Calculated properties

Q: What does GGA-PBEsol give for Co4NbTi (space group F-43m)?
A: The electronic density of states near the Fermi level (within about 0.4 eV) is 1.447 states/eV per atom, the spin polarization ratio near the Fermi energy is -7.44 % and the maximum local spin moment is 0.313 Bohr magnetons.

Task: estimate the GGA-PBEsol result for the (11-20) face of NaCsF2 (space group R-3m) (film 3.8 angstroms in thickness).
Answer: surface energy σ 0.19 J/m²

Task: estimate the GGA-PBE result for tellurium at the phosphorus position (Te_{P}) in Pd8PI (space group P-4) (1-in-4 replacement).
Answer: unit-cell edge length a 5.371 angstrom, lattice parameter c 5.856 angstrom, mean dopant–neighbour distance over the 8 closest atoms 2.579 angstrom and change in cell volume per atom 1.911 %

Task: estimate the PBE+D3(BJ) result for an ultrathin sheet of Al2SeS (space group R3m) (2 layers thick).
Answer: cleavage energy 0.29 J/m²

Task: estimate the GGA-PBE result for LiBiO3 (space group R-3).
Answer: formation energy per atom -1.18 eV per atom

Task: estimate the LDA result for Ge4SSe3 (space group Pm).
Answer: harmonic mean of the directional hole effective masses 0.611 mₑ

Q: What does rev-vdW-DF2 give for an ultrathin sheet of AlBCO (space group P3m1) (1L) (remark: doubtful)?
A: The ionization energy is 4.60 eV.

Q: What does GGA-PBEsol give for zinc at the indium position (Zn_{In}) (site 3 of 4) in Sc3In5N8 (space group Cmm2) (20% Zn substitution)?
A: The calculated widest gap in the density of states around EF is 0.930 eV and the calculated occupied-unoccupied gap is 0.000 eV.

Task: estimate the GGA-PBEsol result for neutral zirconium on the hafnium site (Zr_{Hf}) in ZrHfCO (space group R3m) (periodic cell with 28 atoms).
Answer: average displacement of first-nearest-neighbor atoms away from the defect site 0.033 angstrom and maximum host-atom displacement Δr_max 0.053 angstrom

Task: estimate the GGA-PBEsol result for the (110) face of CuNiTi (space group I4mm) (film 6.6 angstroms in thickness) (remark: doubtful: it includes the strain energy of another functional's geometry).
Answer: surface energy σ 1.98 J/m²

Task: estimate the PW91 result for the (010) face of CuAg2Co (space group C2/m) (film 8.0 angstroms in thickness).
Answer: electronic density of states near the Fermi level (within about 0.2 eV) 0.785 states/eV per atom, spin polarization ratio near the Fermi energy -60.05 % and maximum local spin moment 1.812 Bohr magnetons

Task: estimate the LDA result for the (010) surface of TiMo (space group Cmmm) (18.4 Å film).
Answer: electronic density of states near the Fermi level (within about 0.2 eV) 1.107 states/eV per atom

Task: estimate the TPSS result for a neutral hydrogen interstitial defect (H_{i}) in Zr3HfO8 (space group Pmm2) (vs. pure elements, 24 atoms/cell) (remark: doubtful: it includes the strain energy of another functional's geometry).
Answer: defect formation energy 3.02 eV

Q: What does r²SCAN give for a neutral sulfur vacancy (V_{S}) (site 3 of 5) in Sn2Zr2S7Se (space group Cm) (periodic cell with 24 atoms)?
A: The average displacement of first-nearest-neighbor atoms away from the defect site is 0.105 angstrom and the maximum host-atom displacement Δr_max is 0.571 angstrom.

Q: What does GGA-PBEsol give for the (111) face of fluorite-type platinum dialuminide (space group Fm-3m) (film 10.2 angstroms in thickness)?
A: The electronic density of states near the Fermi level (within about 0.2 eV) is 0.385 states/eV per atom.

Q: What does PET-OMat-S (machine-learned potential) give for FeMnSe2 (space group P-3m1)?
A: The Voigt–Reuss–Hill shear modulus is 44.59 GPa, the VRH Young's modulus is 117.3 GPa, the elastic stiffness c11 is 162.8 GPa, the elastic stiffness c12 is 73.95 GPa, the elastic stiffness c13 is 74.17 GPa and the elastic stiffness c33 is 187.5 GPa.